## MgCd4S2Se3 [Cm], N substituting for S (next to 4 Cd), 1 in 6
PET-OMAD-S+D3(BJ) (machine-learned potential) results
energy of substitution: 3.4 eV

## BiSb3S2Te4 [#6], free-standing 2D crystal, 1 layer thick
DFT (LDA) results
remark: doubtful
valence band maximum below the vacuum level: 5.3 eV